| Formula | Space group | System | Method | Remark | Conduction-band effective mass [m_e] |
|---|---|---|---|---|---|
| YGaN2 | P-4m2 | - | LDA | - | 0.23 |
| ordered GeS0.2Te0.8 | Cm | +2.4% biaxial strain in the (001) plane, other dimensions held | LDA | - | 0.24 |
| FePI | Pmn2_1 | - | r2SCAN | doubtful | 1.96 |
| Ba2SnZrO6 | P4/mmm | - | PBEsol+U | - | 0.31 |
| ordered Ba0.5Sr0.5Mo0.5W0.5O4 | I-4 | - | PBE | - | 2.28 |
| Li16Ta2N8O | R-3 | -1.5% biaxial strain in the (0001) plane | PBE | - | 0.80 |
| ZrPtS4 | P2/m | -3% uniaxial strain along [010] | PBEsol | doubtful | 0.41 |
| ordered Ge0.5Si2.5N4 | I-4 | -0.8% biaxial strain in the (001) plane | GFN1-xTB (tight binding) | - | 0.92 |